[vdW-DF2] MoO2Cl2 adsorbed on bare TiN(100), coverage 0.86 per nm², intact: shortest bond from adsorbate O to surface Ti = 1.96 angstrom